{"formula": "V_O–N pair near the amorphous Al2O3/β-Ga2O3(-201) heterointerface", "case": "within non-crystalline Al2O3, 1.1 Å from interface no. 1", "xc": "HSE06", "remark": "one site in one model; shallow levels aren't counted; a more oxidized form may be more stable", "stable charge state q for E_F at valence-band maximum of β-Ga2O3 [e]": 3, "favored defect charge state with the Fermi level at E_C of β-Ga2O3 [e]": -1}